Calculated properties

At the ωB97M-V/C-PCM//B3LYP-D4 with no outer waters level, the displacement of H₂O from [Bi(H₂O)₈]³⁺ by NH₂OH to form [Bi(NH₂OH)(H₂O)₇]³⁺ in aqueous solution (ligand, in any protonation state: hydroxylamine) (remark: the same calculation in ωB97M-V/SMD missed its lab check) shows a log10 of the binding constant at 25 °C of 4.5.
According to PBE0-D3(BJ)/SMD//B3LYP-D4 with no outer waters, the formation of [Pd(NH₃)₃(H₂O)]²⁺ from [Pd(NH₃)₂(H₂O)₂]²⁺ and NH₃ in aqueous solution with release of H₂O (remark: the same calculation in ωB97M-V/SMD missed its lab check; the method's mean absolute error on like measurements is 8.8 log units) has a log10 of the binding constant at 25 °C of 12.5.
At the PBE0-D3(BJ)/SMD//B3LYP-D4 with no outer waters level, the aqueous equilibrium [Ga(H2O)6]³⁺ + C5H5N ⇌ [Ga(C5H5N)(H2O)5]³⁺ + H2O (ligand, in any protonation state: pyridine) (remark: the same calculation in ωB97M-V/SMD missed its lab check; the method's mean absolute error on like measurements is 8.8 log units) shows a log10 of the binding constant at 25 °C of 4.2.
At the r²SCAN-D4/SMD//B3LYP-D4 with no outer waters level, the aqueous equilibrium [Ni(H2O)6]²⁺ + N2H4 ⇌ [Ni(N2H4)(H2O)5]²⁺ + H2O (ligand, in any protonation state: hydrazine) (remark: the same calculation in ωB97M-V/SMD missed its lab check; the method's mean absolute error on like measurements is 8.8 log units) shows a log10 of the binding constant at 25 °C of 7.1.
At the PBE0-D3(BJ)/SMD//B3LYP-D4 with no outer waters level, the formation of [Co(NH₃)₆]²⁺ from [Co(NH₃)₅(H₂O)]²⁺ and NH₃ in aqueous solution with release of H₂O (remark: the same calculation in ωB97M-V/SMD missed its lab check; the method's mean absolute error on like measurements is 8.8 log units) shows a log10 of the binding constant at 25 °C of 2.2.
According to r²SCAN-D4/SMD//B3LYP-D4 with 12 explicit outer waters, C₄H₂O₄²⁻ binding to [In(H₂O)₆]³⁺ in water to give [In(C₄H₃O₄)(OH)(H₂O)₄]⁺ with release of H₂O (ligand, in any protonation state: maleate) (remark: the same calculation in ωB97M-V/SMD missed its lab check; the method's mean absolute error on like measurements is 1.9 log units) has a log10 of the binding constant at 25 °C of 6.0.
At the r²SCAN-D4/SMD//B3LYP-D4 with no outer waters level, the aqueous equilibrium [Pt(H2O)4]²⁺ + C6H4N3⁻ ⇌ [Pt(C6H5N3)(OH)(H2O)2]⁺ + H2O (ligand, in any protonation state: benzotriazole) (remark: the same calculation in ωB97M-V/SMD missed its lab check; the method's mean absolute error on like measurements is 8.8 log units) shows a log10 of the binding constant at 25 °C of 28.1.
At the LC-ωPBE-D3(BJ)/SMD//B3LYP-D4 with no outer waters level, the replacement of H₂O by Cl⁻ in aqueous [InCl₅(H₂O)]²⁻ to form [InCl₆]³⁻ (remark: the same calculation in ωB97M-V/SMD missed its lab check; the method's mean absolute error on like measurements is 8.8 log units) shows a log10 of the binding constant at 25 °C of -1.5.